Measurements on RuSi (α, CsCl type, Pm-3m) at ambient pressure find a = 2.9 Å. Measurements on RuSi (β, B2, Pm-3m) at ambient pressure find a density of 8.5 g/cm³. According to PBE, B2 ruthenium monosilicide (at 12 GPa) has a length of lattice vector a of 2.898 Å, a calculated density of 8.814 g/cm^3, an average nearest-neighbor distance of 2.510 Å, a min. Si–1NN distance of 2.510 Å, a maximum first-shell Si–neighbour separation r_max of 2.510 Å and a (V − V_0)/V_0 of -4.203 %. At the PBE level, TiReFeNi (P4mm) shows a net magnetization of 0.4 Bohr magnetons per atom. According to PBE, PdNi7Ge7Si (Pm) (-1.6% biaxial strain in the (001) plane) has a maximum first-shell Ni–neighbour separation r_max of 2.955 Å and an ε_⊥ (normal to the (001) plane) of 1.837 %. At the LDA level, Na2TlAlCl6 (No. 123) shows a ΔH_f of -1.3 eV/atom. According to PBEsol, LaAlS3 (I-4m2) has a wavenumber of the lowest-lying optical phonon at the Brillouin zone centre (negative if imaginary) of 26.91 1/cm. According to r2SCAN, SnSi2 (No. 12) has a volume per atom of 24 A^3/atom. According to LDA, ordered Hf0.6Ti0.4N (No. 71) has a D(E) averaged from about 0.2 eV below to about 0.2 eV above E_F of 0.345 states/eV per atom. At the LDA level, Hg5S4Se (Immm) (remark: doubtful) shows a D(E) averaged from about 0.2 eV below to about 0.2 eV above E_F of 0.405 states/eV per atom. According to PBE0@PBE, a two-dimensional crystal of indium monotelluride (InTe) (on the lattice of InSe) has a calculated band-gap energy of 2.5 eV. Experiment gives unstrained AlCu (body-centered orthorhombic) a density of 5.13 g/cm³. At the PBE level, AlCu (No. 166) (+1% biaxial strain in the (10-10) plane) shows a cell length c of 25.22 Å, a calculated density of 5.317 g/cm^3, an average nearest-neighbor distance of 2.576 Å, a min. Al–1NN distance of 2.577 Å, a maximum first-shell Al–neighbour separation r_max of 2.859 Å and an ε_⊥ (normal to the (10-10) plane) of -1.163 %. According to PW91, a two-dimensional crystal of IrRuCl6 (+1% uniaxial strain along a shortest lattice vector) has a net magnetization of 0.1 Bohr magnetons per atom. At the GFN1-xTB (tight binding) level, Ga2AlP3 (I-4m2) shows a compression modulus of 70 GPa. At the PBE level, PrFe5Ge (No. 194) shows a ΔH_f of 0.0 eV/atom. Measurements on MgO (rock-salt, Fm-3m) find a band gap of 7.8 eV (approximate). At the PBEsol level, magnesium oxide (MgO) (No. 136) shows a calculated smallest valence-to-conduction band gap at the same k-point of 3.397 eV. According to PET-OMat-S (machine-learned potential), Fe2CoPt5Ni2 (No. 99) has a volume per atom of 14 A^3/atom. At the r2SCAN level, V4Cr3AgO12 (P1) shows a largest local spin magnetic moment μ_spin of 3.010 μB.